DFT results

We ran r2SCAN-D4/SMD//B3LYP-D4 on the silicon nitride wet-etch step in which aqueous F⁻ with NH4⁺ breaks the Si-N bond of the model cluster Si(NH2)2(OH)-N(SiH3)2 (3 additional explicit water molecules, 1 M preassociated etchant, associative pathway) (remark: this method missed its lab check) and found that its Int3 adduct free energy vs. free reactants (25 °C) is -31.0 kJ mol⁻¹, its fourth transition-state free energy with respect to infinitely separated reactants (2 hydrogen transfers, 25 °C) is 33.4 kJ mol⁻¹, its free energy ΔG of the fourth reaction intermediate referenced to infinitely separated reactants (adduct, 25 °C) is 30.9 kJ mol⁻¹, its Gibbs free energy of the fifth transition state (Si–N bond cleavage) relative to the separated reactants at 25 °C is 32.6 kJ mol⁻¹ and its Gibbs free energy of the product complex relative to the separated reactants at 25 °C is -42.5 kJ mol⁻¹. When the aqueous cleavage of the Ge-O bond of Ge(OH)3-OSiH3 (a cluster model of SiGe's oxide) by oxalic acid (3 additional explicit H₂O, etchant at 1 mol L⁻¹, associative reaction path) is calculated with LC-ωPBE-D3(BJ)/SMD//B3LYP-D4 (remark: this method missed its lab check), the Int3 adduct free energy vs. free reactants (25 °C) is 5.0 kJ mol⁻¹, the free energy ΔG of the fourth reaction intermediate referenced to infinitely separated reactants (adduct, 25 °C) is 12.5 kJ mol⁻¹, the free energy ΔG at 25 °C of transition state 5 (transfer of hydrogen) relative to the free reactants is 24.6 kJ mol⁻¹, the Gibbs free energy at 25 °C of adduct intermediate Int5 referenced to the infinitely separated reactants is 24.2 kJ mol⁻¹, the Gibbs free energy change ΔG from the free reactants to the 6th intermediate (adduct) at 25 °C is 38.0 kJ mol⁻¹ and the Gibbs free energy of TS7 relative to separated reactants (Ge–O cleavage, 25 °C) is 39.5 kJ mol⁻¹. We ran PBE0-D3(BJ)/SMD//B3LYP-D4 on water-driven Si-N bond cleavage of SiF2-NH in cyclic SiF2NH(SiH2NH)3 (SiNx cluster) in aqueous solution (extra explicit H2O: 3, medium: pure water, mechanism: associative) (remark: this method missed its lab check) and found that its Int3 adduct free energy vs. free reactants (25 °C) is 6.0 kJ mol⁻¹, its Gibbs free energy of the fourth transition state (Si-N bond cleavage) relative to the separated reactants at 25 °C is 19.6 kJ mol⁻¹ and its Gibbs free energy of the product complex relative to the separated reactants at 25 °C is -20.7 kJ mol⁻¹. When the HF2⁻-induced splitting of the Si–N bond of the water-solvated silicon nitride cluster Si(NHSiH3)F2-NHSiH3 (3 additional explicit H₂O, etchant at 1 mol L⁻¹, associative reaction path) is calculated with ωB97M-V/C-PCM//B3LYP-D4 (remark: this method missed its lab check), the Int3 adduct free energy vs. free reactants (25 °C) is 10.9 kJ mol⁻¹.